monoclinic HfO2 (P21/c), Ba on Hf's site next to Lu on Hf's site by PBE0 -> metastable transition level above valence band (-2/-3) 2.28 eV